Computed values

[r²SCAN molecular dynamics] Si2N2O (disilicon dinitride oxide), N primary knock-on atom (PKA), sinoite structure, axes c < b < a, bonded to 3 Si, 200-atom cell at 0 K, kicked along [-0.82 0.89 1], 38° from pointing at a bonded neighbour, on a line that passes 1.0 Å from the O atom 2.5 Å ahead, one trajectory after a recoil of 20.6 eV: kinetic energy of the struck atom (at 25.89 fs) = 2.65 eV, kinetic energy of the struck atom (at 38.94 fs) = 1.54 eV, kinetic energy of the struck atom (at 60.3 fs) = 0.47 eV, kinetic energy of the struck atom (at 87.99 fs) = 0.38 eV, kinetic energy of the struck atom (at 130.09 fs) = 0.05 eV, kinetic energy of the struck atom (at 196.18 fs) = 0.04 eV